{"formula": "BaSrMgAsP", "sg": "Cmc2_1, no. 36", "xc": "r²SCAN and r²SCAN+rVV10", "highest linear electro-optical (Pockels) coefficient [pm/V]": 3.28, "largest EO figure of merit n³r [pm/V]": 66.9, "largest n³r divided by the dielectric constant along the field [pm/V]": 4.52}
{"formula": "InGaP2S8", "sg": "P222, no. 16", "xc": "r²SCAN and r²SCAN+rVV10", "highest linear electro-optical (Pockels) coefficient [pm/V]": 2.50, "largest EO figure of merit n³r [pm/V]": 19.6, "largest n³r divided by the dielectric constant along the field [pm/V]": 3.11}
{"formula": "Ag2Al2TeS3", "sg": "C2", "xc": "DFT-r2SCAN", "highest linear electro-optical (Pockels) coefficient [pm/V]": 3.57, "largest EO figure of merit n³r [pm/V]": 51.8, "largest n³r divided by the dielectric constant along the field [pm/V]": 6.02}
{"formula": "Ca4MgAl2Si3O14", "sg": "P1, no. 1", "xc": "DFT-r2SCAN", "highest linear electro-optical (Pockels) coefficient [pm/V]": 1.56, "largest EO figure of merit n³r [pm/V]": 7.23, "largest n³r divided by the dielectric constant along the field [pm/V]": 0.65}